optB88-vdW predicts that Ti2Cl3Br3 in Cm (remark: doubtful) has an electronic DOS in a window of about ±0.2 eV centered on the Fermi energy of 0.443 states/eV per atom and a spin polarisation in the vicinity of the Fermi level of 99.82 %.

vdW-DF-C09 gives a (111)-oriented surface of IrSi2 in Fm-3m, No. 225 (t_film = 9.8 Å) an electronic DOS in a window of about ±0.2 eV centered on the Fermi energy of 0.600 states/eV per atom.

r²SCAN gives a (111)-oriented surface of L12 CeAl3 (t_film = 14.9 Å) (remark: doubtful) an electronic DOS in a window of about ±0.2 eV centered on the Fermi energy of 1.337 states/eV per atom.

GGA-PBE gives the (110) surface of TaWMo2 in Fm-3m (6.7 Å film) an electronic DOS in a window of about ±0.2 eV centered on the Fermi energy of 1.037 states/eV per atom.

GGA-PBE predicts that a (001)-oriented surface of rocksalt TiN (t_film = 6.4 Å) has an electronic DOS in a window of about ±0.2 eV centered on the Fermi energy of 0.416 states/eV per atom.

GGA-PBE predicts that the (100) surface of Ni3Fe in I4/mmm (5.3 Å film) has an electronic DOS in a window of about ±0.2 eV centered on the Fermi energy of 1.260 states/eV per atom, a spin polarisation in the vicinity of the Fermi level of -72.04 % and a highest spin moment of any atom of 3.056 Bohr magnetons.

LDA predicts that TaW2 in Fmmm has an electronic DOS in a window of about ±0.2 eV centered on the Fermi energy of 0.441 states/eV per atom and a ⟨vF⟩ of 8.123 10⁵ m/s.

GGA-PBEsol predicts that a (10-10)-oriented surface of PtAu in R-3m, No. 166 (t_film = 5.8 Å) has an electronic DOS in a window of about ±0.2 eV centered on the Fermi energy of 1.028 states/eV per atom.

LDA gives a (100)-oriented surface of CaCu2Si2 in I4/mmm, No. 139 (t_film = 4.1 Å) an electronic DOS in a window of about ±0.2 eV centered on the Fermi energy of 0.595 states/eV per atom.

LDA gives a (100)-oriented surface of B3N2As in C2/m, No. 12 (t_film = 5.4 Å) an electronic DOS in a window of about ±0.2 eV centered on the Fermi energy of 0.089 states/eV per atom.

rev-vdW-DF2 gives ordered InP0.5Sb0.5 in R-3m, No. 166 an electronic DOS in a window of about ±0.2 eV centered on the Fermi energy of 0.501 states/eV per atom and a ⟨vF⟩ of 7.677 10⁵ m/s.

GGA-PBE predicts that the (0001) surface of ScHf3 in P63/mmc (7.6 Å film) has an electronic DOS in a window of about ±0.2 eV centered on the Fermi energy of 1.891 states/eV per atom.

r²SCAN gives the (001) surface of CrSi in P213 (11.4 Å film) (remark: doubtful) an electronic DOS in a window of about ±0.2 eV centered on the Fermi energy of 0.939 states/eV per atom.

r²SCAN gives a (110) surface slab of NaYAgIn (around 8 angstroms thick, outermost indium swapped out for zinc) an electronic DOS in a window of about ±0.2 eV centered on the Fermi energy of 0.789 states/eV per atom.

GGA-PBE gives a (110)-oriented surface of PdNiZn2 in Pmmm, No. 47 (t_film = 6.5 Å) an electronic DOS in a window of about ±0.2 eV centered on the Fermi energy of 0.391 states/eV per atom.

optB88-vdW gives a (100)-oriented surface of Ga2Ta3 in P4/mbm, No. 127 (t_film = 10.2 Å) an electronic DOS in a window of about ±0.2 eV centered on the Fermi energy of 0.672 states/eV per atom.